Computed values

crystal  symmetry  case  method  remark  net moment [μB/atom]
tetragonal intermetallic BaMn2Bi2  #139  (101) surface plane, 4.3 Å film  GGA-PBEsol  not the ground state  1.6
tetragonal lanthanum nickel manganese silicide La2Ni3MnSi4  #115  -  r²SCAN  -  0.3
cubic intermetallic Ta2WMn  #225  (110) surface plane, 6.6 Å film  HISS  doubtful  0.5
L21 TiCo2Si  -  (110) surface plane, 8.0 Å film  LDA  -  0.0
Ti2PdCu2Zn2  R-3m  -  PBEsol+SOC  -  0.2
monoclinic cobalt chromium phosphide CoCrP2  #11  (010) surface plane, 10.7 Å film  r²SCAN  -  0.4
monoclinic chromium zirconium sulfide Cr2ZrS4  #12  (001) surface plane, 16.2 Å film  r²SCAN  -  0.9
monoclinic barium copper chromium telluride BaCuCrTe3  #11  (010) surface plane, 10.5 Å film  optB88-vdW  -  0.5
CrGeO4  I41md  (110) surface, 8.8 Å film  r²SCAN  -  0.3
Ba2SrV3O9  P-3m1  -  HSE06  doubtful  0.1
tetragonal plutonium osmium silicide PuOs2Si2  #139  -  rMS-RPBEl  -  1.0
tetragonal intermetallic U2Pt2In  #136  (100) surface plane, 14.8 Å film  r²SCAN  -  0.8